Computed values

Sr2Au3Ge5 (Ibam) was studied in DFT (PBE), where its ΔHf equals -0.46 eV per atom.

Ho2Zr2O7 (Fd-3m) was studied in r2SCAN meta-GGA, where its ΔHf equals -3.80 eV per atom.